{"compound": "LiFe6Ge3Si", "space_group": "R3m", "system": "-1.2% uniaxial strain along [0001]", "method": "PBE", "avg. transverse strain ε_T [%]": 0.206}
{"compound": "hexagonal hafnium nitride", "space_group": "P6_3/mmc", "system": "uniaxially strained by +2.4% along [0001]", "method": "PBEsol", "avg. transverse strain ε_T [%]": -0.468}
{"compound": "rhombohedral BiSb3Te6", "space_group": "R3m", "system": "uniaxially strained by -3.6% along [1-100]", "method": "PBE+D3(BJ)", "avg. transverse strain ε_T [%]": 1.225}
{"compound": "V2GaN MAX phase", "system": "uniaxially strained by +2% along [0001]", "method": "PBE", "avg. transverse strain ε_T [%]": -0.760}
{"compound": "CuIn3As2Se2", "space_group": "P-4m2", "system": "-1.5% uniaxial strain along [110]", "method": "PBEsol", "remark": "doubtful", "avg. transverse strain ε_T [%]": 0.610}
{"compound": "AlBNP", "space_group": "P-6m2", "system": "+1% uniaxial strain along [11-20]", "method": "PBE+D3(BJ)", "avg. transverse strain ε_T [%]": -0.194}
{"compound": "trigonal WMo2", "space_group": "P-3m1", "system": "uniaxially strained by -1.2% along [0001]", "method": "PBEsol", "avg. transverse strain ε_T [%]": 0.399}
{"compound": "hexagonal AuNiO2", "space_group": "P6_3/mmc", "system": "uniaxially strained by -3% along [1-100]", "method": "PBEsol", "avg. transverse strain ε_T [%]": 1.034}